| crystal | space group | theory | density [g/cm³] | mean distance to the nearest neighbour [Å] | lattice constant a [Å] | lattice constant c [Å] | mean distance from Li to its 4 nearest neighbours [Å] | mean distance from Ag to its 4 nearest neighbours [Å] |
|---|---|---|---|---|---|---|---|---|
| NbAg2LiS4 | P-42m | DFT (PBEsol) | 3.514 | 2.380 | 5.865 | 6.097 | 2.472 | 2.511 |